In<sub>2</sub>AlP<sub>2</sub>Sb(11-20) slab (No. 164), thickness t = 5.7 Å | r2SCAN | work function 4.5 eV
CSi5 (C2/m) | MACE-MPA-0 (machine-learned potential) | elastic Debye temperature 550.6 K
AgTe<sub>2</sub>Se (No. 139) | r2SCAN+D4 (remark: doubtful: the cell and its end members may not have kept one structure) | energy of mixing from AgTe3 and AgSe3 in the Im-3m structure -28.10 meV/atom
TiTaAl4 (Amm2), Pb substituting for Al (site 2 of 4), 1 in 24 | PBEsol | substitution energy 2.0 eV
ordered Cd<sub>0.5</sub>Zn<sub>0.5</sub>O (No. 31) | PBEsol | lattice constant a 3.377 Å | lattice constant b 6.084 Å | lattice constant c 5.320 Å
AuCuSb(010) slab (No. 25), thickness t = 10.5 Å | PBEsol | surface energy 0.8 J/m2
epsilon-InSe (P-6m2), sheet, 3 layers | PBE+D3(BJ) | cleavage energy 0.3 J/m2
In3Ga2Al3N8 (P3m1) | HSE06@PBE | theoretical widest gap near the Fermi level 1.437 eV | theoretical gap between filled and empty levels 1.437 eV